Within MS0, the (10-10) surface of Bi2SbTe (R-3m) (8.0 Å film) (remark: doubtful: it includes the strain energy of another functional's geometry) is found to have a surface energy γ of 0.38 J/m2. Within r²SCAN, Al substituting for Ti in AlB2-type TiB2 (P6/mmm) (1 in 8) is found to have a unit-cell edge length a of 3.014 Å, a c-axis length of 3.240 Å, a mean distance between the dopant and its 12 nearest neighbours of 2.373 Å and a ΔV_atom/V_atom of -0.172 %.